Calculated properties

DFT (PBEsol) gives Ti₃Au₄ (I4/mmm) (remark: without LO-TO splitting) a highest zone-center phonon of 287 cm⁻¹.
DFT (PBEsol) gives PdAu₂Cu₂Zn₂ (C2/m) (remark: without LO-TO splitting) a highest zone-center phonon of 195 cm⁻¹.
DFT (PBEsol) gives TiVAs (P4/nmm) (remark: without LO-TO splitting) a highest zone-center phonon of 316 cm⁻¹.
DFT (PBEsol) gives VMo (P4/nmm) (remark: without LO-TO splitting) a highest zone-center phonon of 325 cm⁻¹.
MACE-MPA-0 (machine-learned potential) predicts that Ag₆Al (R3̄) (remark: without LO-TO splitting) has a highest zone-center phonon of 171 cm⁻¹.
PET-MAD-S 1.6 (machine-learned potential) predicts that In3Al2P3Sb2 (Cm) (remark: without LO-TO splitting) has a highest zone-center phonon of 406 cm⁻¹.
PET-OMat-S (machine-learned potential) predicts that HgZn₂Te₃ (P3m1) (remark: without LO-TO splitting) has a highest zone-center phonon of 174 cm⁻¹.
DFT (PBEsol) predicts that Mg₄La₂PtAg (Amm2) (remark: without LO-TO splitting) has a highest zone-center phonon of 252 cm⁻¹.